DFT results

crystal	case	theory	remark	result
HCOOH* dissociation into HCO* and OH* on Ru(0001) with 5.9 preadsorbed CH3 per nm²	cell cross-section 1.02 nm^2	harmonic transition-state theory on rev-vdW-DF2	this method missed its lab check on clean surfaces' barriers; any barrier to entering the layer is left out	log10 of the reactive sticking coefficient at 300 °C, neglecting site blocking by the layer -1.0
(CH3)2NNH2* → CH3N(CH2)NH2* + H* on Mo(110) precovered with 2.9 (CH3)3CN/nm²	cell cross-section 1.75 nm^2	harmonic transition-state theory on r2SCAN+rVV10//rev-vdW-DF2	the same calculation in rev-vdW-DF2 missed its lab check on clean surfaces' barriers; any barrier to entering the layer is left out; may be too fast, as any rise to the separated fragments isn't counted	log10 of the reactive sticking coefficient at 300 °C, neglecting site blocking by the layer -2.7
H transfer to the surface (SiHCl3* → SiCl3* + H*) on the Si-terminated (112) slab of tetragonal MoSi2 with a preadsorbed I layer of 5.6 atoms nm⁻²	cell cross-section 1.24 nm^2	harmonic transition-state theory on optB88-vdW//rev-vdW-DF2	the same calculation in rev-vdW-DF2 missed its lab check on clean surfaces' barriers; the barrier may be too high, as the path starts above the reactants' lowest state; the surface itself rearranges; the layer rearranges into a higher form than its reference, and a lower one may exist; the search may have missed a lower arrangement of the layer; may be too fast, as any rise to the separated fragments isn't counted	log10 of the reactive sticking coefficient at 300 °C, neglecting site blocking by the layer -19.2
the reaction Rh(acac)(cod)* → Rh(cyclo[CH2CH2CHCHCH2CHCHCH])(acac)* + H* on Rh(111) precovered with 4.5 C2H5 per nm²	1.57 nm² cell, acac: acetylacetonate, cod: 1,5-cyclooctadiene	harmonic transition-state theory on rev-vdW-DF2	this method missed its lab check on clean surfaces' barriers; any barrier to entering the layer is left out; may be too fast, as any rise to the separated fragments isn't counted	log10 of the reactive sticking coefficient at 300 °C, neglecting site blocking by the layer -5.2
reaction Ir(acac)(CO)2* → Ir(acac)(CO)* + CO* on Ir(111) precovered with 5.6 CO per nm²	1.61 nm² cell, acac: acetylacetonate	harmonic transition-state theory on RPBE//rev-vdW-DF2	may be too fast, as any rise to the separated fragments isn't counted	log10 of the reactive sticking coefficient at 300 °C, neglecting site blocking by the layer -14.6
transfer of one C2H5 group from adsorbed Al(Me-amd)(C2H5)2 to the Al/Sc-terminated Al3Sc(111) surface to leave adsorbed Al(Me-amd)(C2H5)	Me-amd: N,N'-dimethylacetamidinate	harmonic transition-state theory on optB88-vdW//rev-vdW-DF2	the same calculation in rev-vdW-DF2 missed its lab check on barriers	reactive sticking coefficient at 300 °C (log10) -0.5
surface reaction Si3H8* → SiH3SiHSiH3* + H* on silicon-terminated CoSi2(111) precovered with 1.3 iPr-amd/nm²	1.49 nm² cell, iPr-amd: N,N'-diisopropylacetamidinate	harmonic transition-state theory on RPBE//rev-vdW-DF2	-	log10 of the reactive sticking coefficient at 300 °C, neglecting site blocking by the layer -24.5
reaction Ni(CH2CHCH2)(Cp)* → Ni(CH2CHCH2)* + (Cp)* on Ni-terminated δ-Ni2Si(100) (axes b < a < c) precovered with 22.9 Ni per nm²	cell cross-section 1.05 nm^2	harmonic transition-state theory on rev-vdW-DF2	this method missed its lab check on clean surfaces' barriers; the program warned about an electronic state; may be too fast, as any rise to the separated fragments isn't counted	reactive sticking coefficient at 300 °C (log10) 0.0
dissociation of adsorbed HI into adsorbed H and I on the Si-terminated (112) surface of tetragonal WSi2 at an initial fluorine coverage of 14.5 atoms/nm²	cell cross-section 1.24 nm^2	harmonic transition-state theory on rev-vdW-DF2	this method missed its lab check on clean surfaces' barriers; the layer has a lower arrangement that the search missed; the surface itself rearranges; counts from the reactant's rearranged layer; the top may be too high, as its layer is in a higher form than the reactant's; may include a further rebuilding of the surface	log10 of the reactive sticking coefficient at 300 °C, neglecting site blocking by the layer -5.7
reaction H2* → 2 H* on Si-terminated PtSi(011) (axes b < a < c) precovered with 12.7 Pt per nm²	cell cross-section 1.58 nm^2	harmonic transition-state theory on RPBE//rev-vdW-DF2	the layer has a lower arrangement that the search missed; the surface itself rearranges; counts from the reactant's rearranged layer; the layer is metastable	reactive sticking coefficient at 300 °C (log10) -2.7
surface reaction SiH2I2* → SiHI2* + H* on silicon-terminated Mo3Si(110) precovered with 3.7 N(CH3)2/nm²	cell cross-section 1.35 nm^2	harmonic transition-state theory on optB88-vdW//rev-vdW-DF2	the same calculation in rev-vdW-DF2 missed its lab check on clean surfaces' barriers; the layer rearranges into a higher form than its reference, and a lower one may exist; the search may have missed a lower arrangement of the layer; any barrier to entering the layer is left out	log10 of the reactive sticking coefficient at 300 °C, neglecting site blocking by the layer 0.0
SiHCl3* → SiHCl2* + Cl* on Ru/Si-terminated CsCl-type RuSi(110) with 12.3 O/nm² preadsorbed	cell cross-section 0.97 nm^2	harmonic transition-state theory on RPBE//rev-vdW-DF2	the layer has a lower arrangement that the search missed; the barrier may be too high, as the path starts above the reactants' lowest state; the surface itself rearranges; counts from the reactant's rearranged layer; the top may be too high, as its layer is in a higher form than the reactant's; the search may have missed a lower arrangement of the layer; may include a further rebuilding of the surface	log10 of the reactive sticking coefficient at 300 °C, neglecting site blocking by the layer -39.3
reaction CoCp2* → Co(cyclo[CCHCHCHCH])(Cp)* + H* on Co/Si-terminated CoSi(100) precovered with 2.6 N(CH3)2 per nm²	cell cross-section 1.56 nm^2	harmonic transition-state theory on r2SCAN+rVV10//rev-vdW-DF2	the same calculation in rev-vdW-DF2 missed its lab check on clean surfaces' barriers; any barrier to entering the layer is left out; the slab's lower magnetic state isn't used; may be too fast, as any rise to the separated fragments isn't counted	log10 of the reactive sticking coefficient at 300 °C, neglecting site blocking by the layer 0.0
AlH(CH3)2* → AlH(CH3)* + CH3* on Br-precovered, Al-terminated Al3Ta(110) (7.2 Br/nm²)	cell cross-section 1.4 nm^2	harmonic transition-state theory on r2SCAN+rVV10//rev-vdW-DF2	the same calculation in rev-vdW-DF2 missed its lab check on clean surfaces' barriers; the layer has a lower arrangement that the search missed; the surface itself rearranges; counts from the reactant's rearranged layer; the top may be too high, as its layer is in a higher form than the reactant's; may include a further rebuilding of the surface; any barrier to entering the layer is left out	log10 of the reactive sticking coefficient at 300 °C, neglecting site blocking by the layer -0.1